Calculated properties

Task: estimate the PET-OMAD-S+D3(BJ) (machine-learned potential) result for cubic BAs in F-43m.
Answer: E$_{form}$ 0.0 eV atom⁻¹

Task: estimate the r²SCAN result for Ti$_{2}$CN in R-3m.
Answer: mean density of states in a window of roughly ±0.2 eV centred on E$_{F}$ 0.322 states/eV per atom and Fermi velocity averaged over the Fermi surface 6.172 10⁵ m/s